Mg3Zn8Al in Cm, neutral Al-on-Zn antisite (site 2 of 4), 36-atom cell by DFT (LDA) → electronic DOS in a window of about ±0.4 eV centered on the Fermi energy 0.292 states/eV per atom